Calculated properties

r²SCAN gives ScMgNO (P4/mmm, no. 123) (at a pressure of 5 GPa) (remark: without LO-TO splitting) a maximum zone-center phonon frequency (no LO-TO splitting) of 573 cm-1.
GGA-PBEsol predicts that Sn4HgSeTe4 (I4mm, no. 107) (at the lattice parameters of PbSn4SeTe4) (remark: doubtful: the cells may differ in a second way, such as a distortion that only some of them made, so their differences needn't come from the stated change; without LO-TO splitting) has a maximum zone-center phonon frequency (no LO-TO splitting) of 121 cm-1.
SOGGA gives In2BP3 (I-4m2) (remark: without LO-TO splitting) a maximum zone-center phonon frequency (no LO-TO splitting) of 607 cm-1.
rev-vdW-DF2 gives L11 CuPt (remark: without LO-TO splitting) a maximum zone-center phonon frequency (no LO-TO splitting) of 228 cm-1.
r²SCAN gives B2 RhAl (Pm-3m) (-1% uniaxial strain along [110]) (remark: without LO-TO splitting) a maximum zone-center phonon frequency (no LO-TO splitting) of 301 cm-1.
PET-OMat-S (machine-learned potential) gives Ga2Fe2YC (P4/mmm, no. 123) ((001) biaxial strain, ε_∥ = +3%, ε_⊥ = 0) (remark: without LO-TO splitting) a maximum zone-center phonon frequency (no LO-TO splitting) of 413 cm-1.
r²SCAN predicts that CsKRb2Te2 (P-3m1) (remark: without LO-TO splitting) has a maximum zone-center phonon frequency (no LO-TO splitting) of 108 cm-1.
r²SCAN gives LuIn6GaN8 (P3m1) (remark: without LO-TO splitting) a maximum zone-center phonon frequency (no LO-TO splitting) of 664 cm-1.
GGA-PBEsol predicts that PdLaTe (P-6m2, no. 187) (remark: without LO-TO splitting) has a maximum zone-center phonon frequency (no LO-TO splitting) of 194 cm-1.
r²SCAN predicts that ordered In0.25Ga0.25Al0.5Sb0.5As0.5 (Cm, no. 8) (+1.2% [010] uniaxial strain) (remark: without LO-TO splitting) has a maximum zone-center phonon frequency (no LO-TO splitting) of 336 cm-1.
PET-OMat-S (machine-learned potential) predicts that MnMgC2O6 (R-3, no. 148) (-1% biaxial strain parallel to (10-10)) (remark: without LO-TO splitting) has a maximum zone-center phonon frequency (no LO-TO splitting) of 1412 cm-1.
rVV10 gives AsPO2F6 (P-1, no. 2) (remark: without LO-TO splitting) a maximum zone-center phonon frequency (no LO-TO splitting) of 1124 cm-1.